Computed values

* monoclinic HfO2 (P21/c), Te on O's site, charge +1, spin 1/2, on the O site with 3 Hf at a mean 2.08 Å, about C1 symmetry, nucleus: Te with 2 O at 2.43 to 2.63 Å and 4 Hf at 2.58 to 2.93 Å, part of the defect and with the most spin: r²SCAN on HSE06 geometries (remark: this charge is never the stable one; the isotropic part lacks core polarization; in a test radical the isotropic part was over 25% off the all-electron value) isotropic ¹²⁵Te hyperfine coupling a 19.8 MHz, axial ¹²⁵Te hyperfine coupling b (A∥ = a + 2b) -715 MHz